First-principles data

orthorhombic GeIr$_3$Mn$_3$Mo$_3$Si$_2$ in Imm2 by vdW-DF-C09 -> D(E) averaged from about 0.4 eV below to about 0.4 eV above E$_F$ 0.400 states/eV per atom, degree of spin polarisation around E$_F$ 30.74 %, largest local spin magnetic moment μ$_{spin}$ 2.518 Bohr magnetons
rhombohedral AlCdPSe in R3m by TPSS (remark: doubtful: it includes the strain energy of another functional's geometry) -> ΔH$_f$ -0.56 eV per atom
orthorhombic AlAs$_2$Ga$_3$Sb$_2$ in Pmm2, using the Ga$_3$AlP$_2$Sb$_2$ cell parameters by evGW@r²SCAN -> computed energy band gap 1.12 eV
tetragonal Au$_2$CrPd in P4/mmm by HSE12 -> atomic volume 16.4 Å³/atom
rhombohedral CaO$_6$Sc$_2$Ti in R$\bar{3}$ by SevenNet-0 (machine-learned potential) (remark: without LO-TO splitting) -> highest Γ-point phonon frequency 611 1/cm
trigonal AlGaInN$_3$ in P3m1, uniaxial [0001] strain of -1% by PBEsol on HSE06 bands + SOC -> electron mobility averaged over all directions at 300 K 1336 cm2/V·s, electron mobility μ$_e$ in the loading direction at T = 300 K 1455 cm2/V·s, average electron mobility perpendicular to the stress at 300 K 1277 cm2/V·s, directionally averaged hole mobility at 300 K 32.63 cm2/V·s, hole mobility parallel to the applied stress at 300 K 3.757 cm2/V·s, average μ$_h$ normal to the stress axis at 300 K 47.06 cm2/V·s
orthorhombic Ba$_2$Ge$_5$Pd$_2$Si in Amm2, +1.2% shear, axes [010] and [100] by PBEsol -> nearest-neighbor distance averaged over all atoms 2.675 Å, shortest Pd nearest-neighbour distance 2.464 Å, longest center-to-vertex distance in the Pd coordination polyhedron 2.545 Å
tetragonal CuPdSi$_2$ in P4/mmm by PBEsol -> lowest zone-centre optic mode frequency (negative when imaginary) -38.96 1/cm
NaInHfF6 in P312 by PBEsol -> bulk modulus 22 GPa
cubic AlPtV in F$\bar{4}$3m by r²SCAN -> atomic volume 16.7 Å³/atom
CaZnSe2 in R-3m by PBEsol -> lowest zone-centre optic mode frequency (negative when imaginary) 78.45 1/cm
monoclinic In$_2$Li$_2$SSe$_4$Zn in Cm by r²SCAN -> a 21.34 Å, b 4.108 Å, cell length c 5.874 Å, mass density 4.405 g/cm3, nearest-neighbor distance averaged over all atoms 2.455 Å, β angle of the conventional unit cell 105.8 degrees
tetragonal SnTi$_2$V in P4/mmm by PET-OMat-S (machine-learned potential) -> bulk modulus 115 GPa
cubic nickel orthogermanate in Fd$\bar{3}$m, 8 GPa by rigid-ion Morse (force field) -> atomic volume 9.8 Å³/atom
monoclinic Pb$_3$S$_3$TeZn in Pm by LDA -> electron band mass 0.58 m₀
MoRu2Al in P4/mmm by LDA -> D(E) averaged from about 0.2 eV below to about 0.2 eV above E$_F$ 0.561 states/eV per atom, mean Fermi velocity ⟨v$_F$⟩ 5.094 10⁵ m/s
tetragonal CCuIrY$_2$ in P4/mmm, using the Y$_2$IrAuC cell parameters by PBEsol -> D(E) averaged from about 0.2 eV below to about 0.2 eV above E$_F$ 0.316 states/eV per atom, direction-averaged ω$_p$ 3.990 eV, ω$_p$ (basal plane) 3.842 eV, ω$_p$ ∥ c 4.269 eV, mean ρ$_0$ × λ over crystal directions 19.25 10⁻¹⁶ Ω m², in-plane ρ$_0$ × λ (⊥ c) 20.84 10⁻¹⁶ Ω m²
Ba3Lu2O6 in I4/mmm by r²SCAN -> atomic volume 18.0 Å³/atom
TaNb2V3Mn6 in Cmmm by r²SCAN -> atomic volume 12.9 Å³/atom
hexagonal calcium monotelluride in P6$_3$/mmc, 1.5 GPa by r²SCAN -> low-frequency dielectric constant 10.9
trigonal ordered Mg$_{0.25}$Hg$_{0.75}$S in P3m1 by r²SCAN -> lowest zone-centre optic mode frequency (negative when imaginary) 20.52 1/cm
half-Heusler CoSnTa by PBEsol -> low-frequency dielectric constant 31.0
InGa2BP4 in R3m, +0.5% biaxial strain in the (0001) plane by HSE06 -> computed energy band gap 0.84 eV
tetragonal NaPSr in P4/nmm by r²SCAN -> ΔH$_f$ -0.78 eV per atom